## a regular Al-O bond near the interface of Al2O3 on Ge(001), 0.9 Å into the amorphous Al2O3 from interface 1, the upper (001) face of Ge against Al2O3, total charge 0, reaction: Al-O + H2 → Al-H + H-O
r2SCAN results
remark: one path at one site in one model; the end is hardly a minimum; not checked against measurements
energy of the final state relative to the neutral site alone and H2 in the gas: 2.31 eV

## near-interfacial V_O center in the Al2O3 (amorphous)/β-Ga2O3(-201) stack, 3.3 Å into the β-Ga2O3 from interface 1, total charge 0, reaction: the O vacancy + H2 → 2 H on its cations
HSE06 results
remark: one path at one site in one model; not checked against measurements
energy of the final state relative to the neutral site alone and H2 in the gas: 0.63 eV